Computed values

| Compound | System | Theory | Remark | Electric quadrupole coupling constant C_Q of the O-17 nucleus [MHz] |
|---|---|---|---|---|
| glassy InGaZnO$_4$ | O atom (bonded to 1 Ga and 2 Zn; 3.44 Å from the defect) at an O vacancy (charge 0; the missing O was bonded to 1 Ga and 2 Zn; nearest metals Zn at 1.8 Å, Zn at 2.4 Å, Ga at 3.5 Å, Zn at 3.6 Å and Zn at 3.6 Å) | HSE06 on r2SCAN geometries | such values missed their lab check; a learned potential made the glass; it may ionize in a larger cell; includes a lasting rearrangement of the glass | 3.09 |